DFT results

## 4H-carborundum, Si-site Mg complexed with Si-site B (MgSi–BSi), 4H structure, charge state -1, defect point group C1
RPBE at r²SCAN's lattice results
remark: the ground state's spin is unsure
shortest B–C bond length at the defect: 1.666 Å